First-principles data

Compound & Space group & System & Method & Result \\
\hline
(0 1 0)-oriented TiIrO$_{4}$ surface & Cmmm, orthorhombic & 9.8-Å-thick slab & DFT-PBE & average nearest-neighbor distance 1.946 Å; separation of the film's two opposite outermost atomic planes 9.072 Å; minimum distance between any two atoms 1.829 Å \\
(0 0 1)-oriented rutile hafnium oxide surface & P4$_{2}$/mnm, tetragonal & 8.0-Å-thick slab & DFT-PBEsol & average nearest-neighbor distance 1.987 Å; separation of the film's two opposite outermost atomic planes 6.354 Å; minimum distance between any two atoms 1.935 Å \\
(1 0 0)-oriented Zr$_{4}$CAs$_{4}$ surface & I4/mmm, tetragonal & 9.3-Å-thick slab & DFT-PBEsol & average nearest-neighbor distance 2.451 Å; separation of the film's two opposite outermost atomic planes 7.866 Å; minimum distance between any two atoms 2.040 Å \\
NbNiSi & F-43m & (110) surface, 6.0 Å film & DFT-PBE & average nearest-neighbor distance 2.397 Å; separation of the film's two opposite outermost atomic planes 4.135 Å; minimum distance between any two atoms 2.355 Å \\
Cd2SnO4 & Pbam & (010) surface, 9.9 Å film & DFT-PBEsol & average nearest-neighbor distance 2.101 Å; separation of the film's two opposite outermost atomic planes 8.632 Å; minimum distance between any two atoms 2.040 Å \\
(0001)-oriented potassium antimonide surface & P6$_{3}$/mmc, hexagonal & 10.7-Å-thick slab & DFT-PBEsol & average nearest-neighbor distance 3.526 Å; separation of the film's two opposite outermost atomic planes 8.842 Å; minimum distance between any two atoms 3.477 Å \\
(1 1 0)-oriented TiNbRu$_{2}$ surface & P4/mmm, tetragonal & 8.7-Å-thick slab & DFT-PBE & average nearest-neighbor distance 2.631 Å; separation of the film's two opposite outermost atomic planes 6.823 Å; minimum distance between any two atoms 2.557 Å \\
TiSnSe$_{4}$ & P2$_{1}$/m, monoclinic & nanosheet, thickness 1 layer & PBE+D3(BJ) & average nearest-neighbor distance 2.588 Å; height difference Δz between the highest and lowest atoms 3.266 Å; lattice parameter a 3.683 Å; b-axis lattice constant 12.84 Å \\
(1 1 1)-oriented palladium surface & - & 4.5-Å-thick slab & DFT-PBE & average nearest-neighbor distance 2.787 Å; separation of the film's two opposite outermost atomic planes 2.283 Å; minimum distance between any two atoms 2.787 Å \\
(10$\bar{1}$0)-oriented HfNbAlC surface & P$\bar{3}$m1, trigonal & 11.1-Å-thick slab & DFT-PBE & average nearest-neighbor distance 2.348 Å; separation of the film's two opposite outermost atomic planes 9.847 Å; minimum distance between any two atoms 2.130 Å \\
(1 0 0)-oriented hafnium titanate surface & P$\bar{4}$2$_{1}$m, tetragonal & 4.7-Å-thick slab & DFT-PBEsol & average nearest-neighbor distance 1.855 Å; separation of the film's two opposite outermost atomic planes 4.243 Å; minimum distance between any two atoms 1.815 Å \\
rock-salt ScSe & Fm-3m & (001) surface, 21.6 Å film & DFT-PBEsol & average nearest-neighbor distance 2.658 Å; separation of the film's two opposite outermost atomic planes 19.41 Å; minimum distance between any two atoms 2.571 Å \\
rock-salt InN & Fm-3m & (001) surface, 11.8 Å film & DFT-PBE & average nearest-neighbor distance 2.336 Å; separation of the film's two opposite outermost atomic planes 9.382 Å; minimum distance between any two atoms 2.331 Å \\
(11$\bar{2}$0)-oriented In$_{2}$NAs surface & P3m1, trigonal & 7.7-Å-thick slab & DFT-PBEsol & average nearest-neighbor distance 2.236 Å; separation of the film's two opposite outermost atomic planes 7.173 Å; minimum distance between any two atoms 2.071 Å \\
(0001)-oriented tellurium-I surface & - & 6.0-Å-thick slab & DFT-PBE & average nearest-neighbor distance 3.100 Å; separation of the film's two opposite outermost atomic planes 3.352 Å; minimum distance between any two atoms 3.100 Å \\
(1 1 1)-oriented tungsten surface & - & 3.6-Å-thick slab & DFT-PBEsol & average nearest-neighbor distance 2.487 Å; separation of the film's two opposite outermost atomic planes 2.320 Å; minimum distance between any two atoms 2.320 Å \\